1. solid C12H28O4Si (SMILES CC(C)O[Si](OC(C)C)(OC(C)C)OC(C)C), molecular crystal, space group I41/a, Z = 2 in the primitive cell: rev-vdW-DF2 ρ 1.140 g/cm³, lattice constant a 7.972 Å, lattice constant c 24.241 Å, lowest Γ-point optical phonon wavenumber 36 cm-1
2. Sn on B's site beside Cl on N's site in free-standing monolayer h-BN: r2SCAN+rVV10 (remark: such values missed their lab check) (+/0) defect level above the top of the valence band 0.70 eV, position of the +1/0 defect transition level relative to E$_{vac}$ -5.35 eV, (0/-) defect level above the top of the valence band 3.06 eV, position of the 0/-1 defect transition level relative to E$_{vac}$ -2.98 eV
3. reaction of [Ca(H$_2$O)$_8$]²⁺ with C$_2$H$_6$O$_7$P$_2$²⁻ in water to give [Ca(C$_2$H$_6$O$_7$P$_2$)(H$_2$O)$_5$] and 3 H$_2$O, ligand, in any protonation state: 1-hydroxyethane-1,1-diphosphonate: r2SCAN-D4/SMD//B3LYP-D4 with 12 explicit outer waters (remark: the same calculation in ωB97M-V/SMD missed its lab check; the method's mean absolute error on like measurements is 1.9 log units) binding constant expressed as log10 K at 25 °C 6.3
4. SiO$_2$/4H-SiC(1$\bar{1}$00), Si atom (bonded to 3 O at 1.62 to 1.63 Å and 1 C at 1.87 Å; 0.5 Å into the amorphous SiO2 from the interface) in a stack: PBEsol ΔSCF on HSE06 geometries (remark: atoms' shifts narrowly missed their lab check; one small model of the interface; the frozen core made Si's shifts 12% too large in test molecules; includes this model's interface dipole) Si 2p binding energy shift relative to the average inside the 4H-SiC 1.51 eV, initial-state contribution to the Si 2p core-level shift relative to the mean line inside the 4H-SiC 0.65 eV, core-hole screening contribution to the Si 2p shift with respect to the average line in the interior of the 4H-SiC 0.86 eV